{"compound": "a-Si₃N₄ slab terminated by NH₂ (4.3 nm⁻²) and NH (4.3 nm⁻²)", "system": "reaction N-[C4H8O]* + Mo(NtBu)2(NMe2)2 → N-Mo(NtBu)2(NMe2)* + [C4H8O]NMe2* (Mo(NtBu)2(NMe2)2 = bis(tert-butylimido)bis(dimethylamido)molybdenum) at a full inhibitor layer of butanal (bound by butanal → C4H8O*; 0.9 per nm²), 1.16 nm² surface unit cell", "method": "ωB97M-V//r2SCAN+rVV10", "remark": "not checked against measurements; from a constrained structure, not a true saddle; its edge-sharing tetrahedra may be unusually reactive; one patch of a glass that a learned potential made; the slab has a lower form", "TS energy relative to separated reactants [eV]": 4.14}
{"compound": "fluorinated wurtzite ZnO(10-10), with 11.9 F per nm²", "system": "reacted MoO2Cl2 (split into ClMoO2 (on F, O and Zn) and Cl (on Zn)), adsorption density 0.75 nm⁻²", "method": "r2SCAN on r2SCAN+rVV10 geometries", "remark": "the surface is metastable, as it has a lower form; other products may be lower", "vacuum level (VL) shift due to the adsorbate, referenced to the adsorbate-free surface [eV]": -0.28}
{"compound": "CH₃CH₂OH adsorbed on F-precovered Ir(111) with 11.6 F atoms per nm²", "system": "1.03 nm² surface supercell", "method": "r2SCAN+rVV10//rev-vdW-DF2", "remark": "the same calculation in rev-vdW-DF2 missed its lab check on clean surfaces", "E_ads (negative if bound) [eV]": -2.54, "E_ads − E_ads(clean surface), positive if weaker [eV]": -1.54}
{"compound": "amorphous Ga-Zn mixed oxide with a molar Ga-to-Zn ratio of 1:2", "system": "O atom (of those within 4 Å) whose 1s level changes most at interstitial H (charge -1)", "method": "LAK on r2SCAN geometries", "remark": "such values missed their lab check; a learned potential made the glass; some sites include a lasting rearrangement of the glass; most sites probably have a lower form", "average absolute ¹⁷O quadrupole coupling constant C_Q for 8 sites [MHz]": 4.28, "¹⁷O C_Q magnitude (min of 8 sites) [MHz]": 1.23, "highest absolute value of C_Q(¹⁷O) across 8 sites [MHz]": 6.05, "1σ scatter of absolute ¹⁷O C_Q values over 8 sites [MHz]": 1.89}
{"compound": "TiF₃ adsorbed at the Al-terminated γ-TiAl(110) surface", "method": "rev-vdW-DF2", "ΔZPE of adsorption [eV]": 0.03, "sum of net atomic Bader charges over the adsorbate [e]": -1.45, "work function change upon adsorption at one adsorbate per 1.37 nm² [eV]": 0.12, "largest harmonic frequency of the adsorbed species [1/cm]": 474}
{"compound": "freestanding (001)-oriented Hf₀.₅Zr₀.₅O₂ thin film 6 cation layers thick, cut from the ferroelectric orthorhombic Pca2_1 phase", "system": "alternating hafnium and zirconium planes, polar c axis, oxygen replaced with fluorine in a 1:2 ratio, 1 O replaced for every 26 Å² of each face, faces designated by the polarization as cut", "method": "r2SCAN+rVV10", "remark": "not checked against measurements; the film left that phase as it relaxed, and what it became depends on the search", "relative change in interlayer spacing from the bulk value for cation layers 1 and 2 (layer 1 at the positive face of the polarisation) [%]": 2.8, "relative change in interlayer spacing from the bulk value for cation layers 2 and 3 (layer 1 at the positive face of the polarisation) [%]": 4.3, "relative change in interlayer spacing from the bulk value for cation layers 3 and 4 (layer 1 at the positive face of the polarisation) [%]": 3.4, "relative change in interlayer spacing from the bulk value for cation layers 4 and 5 (layer 1 at the positive face of the polarisation) [%]": 3.8, "relative change in interlayer spacing from the bulk value for cation layers 5 and 6 (layer 1 at the positive face of the polarisation) [%]": 4.1}
{"compound": "polar orthorhombic (Pca21) Hf0.5Zr0.5O2 with Ce on 6.25% of the cation sites", "system": "clamped to the polar phase's (001) plane at +1% biaxial strain, in its own lowest orientation, one quasi-random Hf15Zr15Ce2O64 cell", "method": "r2SCAN+rVV10", "effective coordination of O atoms": 3.4, "mean O bond length [Å]": 2.149}
{"compound": "diamond-cubic germanium", "space_group": "Fd-3m", "system": "divacancy, at the measured lattice, charge -1, spin 1/2, about Cs symmetry, nucleus: Ge with 3 Ge at 2.47 to 2.54 Å, 4.49 Å from the atom with the most spin, mean of 2 alike", "method": "HSE06", "remark": "this charge is never the stable one; may be spin-contaminated", "Voronoi atomic spin population ρ [electrons]": 0.022, "PAW-sphere s spin population of the atom [electrons]": 0.006, "site-projected net spin of p character (PAW sphere) [electrons]": 0.009, "integrated d spin density inside the atomic PAW sphere [electrons]": -0.001}
{"compound": "amorphous SiO₂ with 4.1×10¹⁴ OH/cm²", "system": "reaction Ru(tmm)(CO)3 → Ru(tmm)(CO)2* + CO (Ru(tmm)(CO)3 = tricarbonyl(trimethylenemethane)ruthenium) at a full inhibitor layer of butyltrihydroxysilane (bound by Si(nBu)(OH)3 + H* → SiC4H11O2* + H2O; 2.8 per nm²), 10 Pa gas pressure, 1.45 nm² cell", "method": "transition-state theory on ωB97M-V//r2SCAN+rVV10", "remark": "not checked against measurements; from a constrained structure, not a true saddle; one patch of a glass that a learned potential made; the slab has a lower form; with estimated vibrations", "log10(k/s⁻¹) from the adsorbed state at 250 °C": -16.0}
{"compound": "gaseous NiCl2(C2H4)", "system": "name: dichloro(ethylene)nickel", "method": "binary-encounter-Bethe (BEB) theory on Hartree-Fock orbitals with an ωB97M-V threshold", "remark": "not checked against measurements; Hartree-Fock's electronic state may differ from DFT's", "peak electron-impact TICS [Å²]": 13.5, "electron ionization (EI) cross-section peak energy [eV]": 76}
{"compound": "hydrolysis of the Si–N bond in the silicon nitride cluster model SiF₃-NH₂ by water in aqueous solution", "system": "3 additional explicit water molecules, pure water, associative mechanism", "method": "DLPNO-CCSD(T)/CBS//B3LYP-D4 plus ωB97M-V/SMD solvation", "remark": "this method missed its lab check; no saddle was found, so a constrained structure stands in for it", "ΔG‡(TS1) vs. separated reactants (Si–O formation, 25 °C) [kJ/mol]": 24.1}
{"compound": "bixbyite scandium sesquioxide", "system": "B interstitial defect", "method": "DD-RSH-CAM", "remark": "a lower state may be missing; the host's gap may be too wide; this method missed its lab check", "(+/3+) level relative to the valence band maximum [eV]": 5.29, "(+/3+) level's depth below the conduction band minimum [eV]": 1.98}
{"compound": "monoclinic (P21/c) Hf0.5Zr0.5O2 with La on 6.25% of the cation sites and F on 3.12% of the anion sites", "system": "stress-free, one quasi-random Hf15Zr15La2O62F2 cell", "method": "HSE06 on r2SCAN+rVV10 geometries", "remark": "not checked against measurements", "top of the occupied states relative to that of the polar Pca2_1 phase, anion-aligned [eV]": 0.00, "ΔEC relative to the polar Pca21 phase (aligned at the anions) [eV]": -0.18}
{"compound": "aqueous Si-O scission with HF as the etching species (Si(OSiH₃)F₂-OSiH₃ cluster for SiO₂)", "system": "1 further explicit water, etchant at 1 mol/L, associative path", "method": "r2SCAN-D4/SMD//B3LYP-D4", "remark": "this method missed its lab check; in ωB97M-V/SMD it lies below a neighboring minimum, so is no barrier from that side", "Gibbs energy of activation for TS1 measured from the separated reactants (Si-F formation and H transfer, 25 °C) [kJ/mol]": 39.3}
{"compound": "gaseous CrF4", "system": "name: chromium tetrafluoride", "method": "ωB97M-V//ωB97X-D3(BJ)", "cation relaxation energy (E_relaxed − E_neutral geometry) [eV]": -0.43, "anion energy change on optimisation from the neutral molecule's geometry [eV]": -1.25}
{"compound": "Mg:HfO₂ in the non-polar Pbcn phase, with Mg on 3.12% of cation sites and compensating V_O on 1.56% of O sites", "system": "in-plane lattice fixed to the polar phase's (111) plane at +3% biaxial strain, most stable orientation of this phase, one Hf₃₁MgO₆₃ special quasirandom structure", "method": "PBEsol", "remark": "not checked against measurements", "energy above the polar Pca2_1 film [meV per formula unit]": 28.9}